Simulation summary

Li2RhIn in F-43m, No. 216 by r2SCAN+rVV10 → D(E) averaged from about 0.2 eV below to about 0.2 eV above EF 0.336 states/eV per atom, mean magnitude of the group velocity on the Fermi surface 7.967 10⁵ m/s
W2VC3 in Cm, No. 8 by optPBE-vdW → D(E) averaged from about 0.2 eV below to about 0.2 eV above EF 0.584 states/eV per atom
TaWTi2C4 in R3m, No. 160 by vdW-DF3-opt1 → D(E) averaged from about 0.2 eV below to about 0.2 eV above EF 0.348 states/eV per atom
Y2Ni2Sn in Immm by DFT (r2SCAN) → D(E) averaged from about 0.2 eV below to about 0.2 eV above EF 0.647 states/eV per atom
Sc2NiAg in Fm-3m, No. 225 by DFT (LDA) → D(E) averaged from about 0.2 eV below to about 0.2 eV above EF 0.769 states/eV per atom, mean magnitude of the group velocity on the Fermi surface 4.633 10⁵ m/s
Nb2Ge in P-62m, No. 189 by r2SCAN+SOC → D(E) averaged from about 0.2 eV below to about 0.2 eV above EF 0.898 states/eV per atom
HfZrC2 in Pmmn, No. 59 by DFT (PBEsol) → D(E) averaged from about 0.2 eV below to about 0.2 eV above EF 0.145 states/eV per atom
Hf3ZrSn2 in P-4m2 by SCAN → D(E) averaged from about 0.2 eV below to about 0.2 eV above EF 0.665 states/eV per atom
ScPtCu in Cmcm, No. 63 by r2SCAN+rVV10 → D(E) averaged from about 0.2 eV below to about 0.2 eV above EF 0.583 states/eV per atom
In2Ga2N3As in Pmm2, No. 25, (010) plane strained biaxially by +3.6% by hybrid DFT (HSE06) → D(E) averaged from about 0.2 eV below to about 0.2 eV above EF 0.082 states/eV per atom, strain energy Es 28.91 meV per atom, half-trace of the in-plane stress tensor (compression negative) 7.877 GPa
HfWSi in Fmmm, No. 69 by r2SCAN+SOC → D(E) averaged from about 0.2 eV below to about 0.2 eV above EF 0.541 states/eV per atom
Au2MgZn in P4/mmm, No. 123 by LAK → D(E) averaged from about 0.2 eV below to about 0.2 eV above EF 0.233 states/eV per atom